Calculated properties

(CH3)2NNH2* decomposition into N(CH3)2* and NH2* on the Mo(110) surface carrying 2.3 acac groups per nm², 1.75 nm² cell, acac: acetylacetonate
functional: harmonic transition-state theory on rev-vdW-DF2
remark: this method missed its lab check on clean surfaces' barriers; the layer has a lower arrangement that the search missed; any barrier to entering the layer is left out; may be too fast, as any rise to the separated fragments isn't counted
log10 of the unblocked reaction probability per gas-surface encounter at 300 °C (no blocking by the layer): 0.0